Computed values

Crystal; Space group; Theory; Remark; Magnetic moment [μB/atom]
ZnFeO2; Pna21; r²SCANh; the magnetic order is undecided; 0.00